Simulation summary

1. HfTi2GeO8 in Cmmm: r²SCAN calculated density 6.167 g/cm^3, average nearest-neighbor distance 1.940 Å, a 6.484 Å, unit cell dimension b 6.542 Å, lattice constant c 6.028 Å, ⟨d⟩ from the Ti site to its 6 NNs 1.969 Å
2. K₂TiRuF₆ in Fm3̄m: OFR2 (remark: doubtful) ΔHf -2.33 eV/atom